HSE06 predicts that NaInCl₄ (P2/c, no. 13) has a calculated direct gap Eg^dir of 4.49 eV and a calculated Eg^SOC of 4.44 eV.
r2SCAN predicts that Li₂Pr₂Cu₁₅(0001) (R3̄m, no. 166) has an E_surf of 1.30 J m-2.